| Compound | Space group | System | Method | Remark | Result |
|---|---|---|---|---|---|
| tetragonal Ga₄Bi₂SeS | I-4m2 | - | rev-vdW-DF2 | - | N(E) within ~0.2 eV of E_F 0.322 states/eV per atom |
| orthorhombic TiNbCo₅Pt | Pmm2 | - | DFT (PBEsol) | doubtful: the average over energy may be far from the value at the Fermi level itself, and can even change the other way | N(E) within ~0.2 eV of E_F 0.947 states/eV per atom |
| CaMnAlIn2 | P4/mmm | - | PBEsol+SOC | not the ground state; doubtful | N(E) within ~0.2 eV of E_F 0.384 states/eV per atom |
| trigonal CaS₂ | P-3m1 | - | vdW-DF-C09 | - | N(E) within ~0.2 eV of E_F 1.016 states/eV per atom; average Fermi velocity 2.410 10⁵ m/s; relative total energy (Pna21 phase taken as zero) 639.2 meV/atom |
| TiCr3C2N2 | C2/m | - | DFT (PBEsol) | - | N(E) within ~0.2 eV of E_F 0.448 states/eV per atom |
| cubic Ba₂MgMnO₆ | Fm-3m | - | rMS-RPBEl | - | N(E) within ~0.2 eV of E_F 0.859 states/eV per atom; DOS spin polarization near E_F 96.32 %; maximum site-projected spin moment 2.104 Bohr magnetons |
| orthorhombic Co₂Rh₃Al₄ | Pmmm | - | DFT (PBEsol) | - | N(E) within ~0.2 eV of E_F 0.704 states/eV per atom; DOS spin polarization near E_F -50.41 %; maximum site-projected spin moment 1.726 Bohr magnetons |
| monoclinic ScHf₅ | Cm | at 1 GPa | DFT-LDA | - | N(E) within ~0.2 eV of E_F 0.663 states/eV per atom |
| B19 MoRh | Pmma | -2.4% uniaxial strain along [100] | DFT (PBEsol) | - | N(E) within ~0.2 eV of E_F 0.810 states/eV per atom; average Fermi velocity 4.840 10⁵ m/s; E_strained − E_unstrained 12.88 meV/atom; applied uniaxial stress (σ > 0 for tension) -11.81 GPa |
| orthorhombic TaNi₃ | - | -0.5% biaxial strain in the (001) plane | r2SCAN meta-GGA | - | N(E) within ~0.2 eV of E_F 0.582 states/eV per atom; E_strained − E_unstrained 0.800 meV/atom; direction-averaged in-plane stress σ_ip (positive for tension) -2.018 GPa |
| tetragonal HfPt₈ | I4/mmm | - | vdW-DF-cx | - | N(E) within ~0.2 eV of E_F 0.928 states/eV per atom |
| CuAg5Sn2 | Pm | - | DFT-LDA | - | N(E) within ~0.2 eV of E_F 0.273 states/eV per atom |
| hexagonal Na₂NiCuAs₂ | P-6m2 | - | DFT (PBEsol) | - | N(E) within ~0.2 eV of E_F 0.596 states/eV per atom |
| cubic Y₃GeN | Pm-3m | on the lattice of La3GeN | r2SCAN meta-GGA | - | N(E) within ~0.2 eV of E_F 0.712 states/eV per atom |
| rhombohedral Mg₂AgO₆Cl | R3 | - | DFT (PBEsol) | - | N(E) within ~0.2 eV of E_F 0.892 states/eV per atom |
| cubic CoCu₄In | F-43m | +0.8% biaxial strain in the (001) plane | DFT (PBEsol) | - | N(E) within ~0.2 eV of E_F 0.799 states/eV per atom; DOS spin polarization near E_F -51.90 %; maximum site-projected spin moment 1.111 Bohr magnetons; E_strained − E_unstrained 0.578 meV/atom; direction-averaged in-plane stress σ_ip (positive for tension) 1.327 GPa |